Simulation summary

ordered W$_{0.75}$Mo$_{0.25}$S$_2$ (space group P$\bar{6}$m2, no. 187), point defect V$_\text{S}^{0}$ (site 2 of 4), 48-atom cell by r²SCAN+D3(BJ) -> average nearest-neighbor outward relaxation at the defect site -0.046 Å, largest displacement of a host atom 0.050 Å
PtPdSi$_2$ (space group P2$_1$/m, no. 11), point defect V$_\text{Si}^{0}$ (site 1 of 2), 32-atom cell by DFT (PBEsol) -> average nearest-neighbor outward relaxation at the defect site -0.009 Å, largest displacement of a host atom 0.150 Å
Co (space group Fm-3m), neutral Co vacancy, 27-atom cell by DFT (PBEsol) -> average nearest-neighbor outward relaxation at the defect site -0.006 Å, largest displacement of a host atom 0.008 Å
Al2AsSb (space group R3m), neutral Sb-on-Al antisite (next to 1 As and 3 Sb), 28-atom cell by DFT (PBE) -> average nearest-neighbor outward relaxation at the defect site 0.271 Å, largest displacement of a host atom 0.546 Å
wurtzite mercury(II) sulfide (space group P6$_3$mc, no. 186), point defect Hg$_\text{S}^{0}$, 36-atom cell by DFT (PBEsol) -> average nearest-neighbor outward relaxation at the defect site 0.256 Å, largest displacement of a host atom 0.310 Å
ordered Li$_3$Sb$_{0.5}$As$_{0.5}$ (space group R$\bar{3}$m, no. 166), point defect V$_\text{Li}^{0}$ (next to 1 As, 4 Li and 3 Sb), 32-atom cell by DFT (PBEsol) -> average nearest-neighbor outward relaxation at the defect site -0.349 Å, largest displacement of a host atom 0.829 Å
ordered W$_{0.5}$Mo$_{0.5}$Ge$_{0.5}$Si$_{1.5}$ (space group Amm2, no. 38), point defect W$_\text{Ge}^{0}$, 36-atom cell by DFT (PBE) -> average nearest-neighbor outward relaxation at the defect site -0.001 Å, largest displacement of a host atom 0.044 Å
In3TeSeS (space group Cm), neutral Te-on-S antisite (site 1 of 2), 36-atom cell by PBE+D3(BJ) -> average nearest-neighbor outward relaxation at the defect site 0.103 Å, largest displacement of a host atom 0.136 Å
ordered In$_{0.25}$Ga$_{0.75}$Se$_{0.75}$S$_{0.25}$ (space group P3m1, no. 156), point defect S$_\text{Ga}^{0}$ (next to 1 Ga and 3 Se), 32-atom cell by PBE+D3(BJ) -> average nearest-neighbor outward relaxation at the defect site 0.187 Å, largest displacement of a host atom 0.469 Å
BiSbSeTe$_2$ (space group P$\bar{1}$, no. 2), point defect V$_\text{Se}^{0}$, 30-atom cell by PBE+D3(BJ) -> average nearest-neighbor outward relaxation at the defect site -0.111 Å, largest displacement of a host atom 0.258 Å
WMoCuAl$_5$ (space group P4/mmm, no. 123), point defect Al$_\text{W}^{0}$, 32-atom cell by DFT (PBE) -> average nearest-neighbor outward relaxation at the defect site 0.012 Å, largest displacement of a host atom 0.076 Å
IrCoGeSi (space group P2$_1$, no. 4), point defect V$_\text{Si}^{0}$, 32-atom cell by DFT (PBEsol) -> average nearest-neighbor outward relaxation at the defect site 0.037 Å, largest displacement of a host atom 0.207 Å
wurtzite cadmium(II) telluride (space group P6$_3$mc, no. 186), point defect V$_\text{Cd}^{0}$, 36-atom cell by DFT (PBEsol) -> average nearest-neighbor outward relaxation at the defect site -0.277 Å, largest displacement of a host atom 0.304 Å
ZrCuSi$_2$ (space group P4/nmm, no. 129), point defect V$_\text{Zr}^{0}$, 32-atom cell by DFT (PBEsol) -> average nearest-neighbor outward relaxation at the defect site -0.056 Å, largest displacement of a host atom 0.114 Å
AlPO4 (space group I-4), neutral P vacancy, under -1% of biaxial strain in the (001) plane, 48-atom cell by DFT (PBEsol) -> average nearest-neighbor outward relaxation at the defect site -0.216 Å, largest displacement of a host atom 0.740 Å
Ga3AsSb2 (space group Imm2), neutral As-on-Ga antisite (next to 2 As and 2 Sb), 30-atom cell by DFT (PBEsol) -> average nearest-neighbor outward relaxation at the defect site 0.106 Å, largest displacement of a host atom 0.221 Å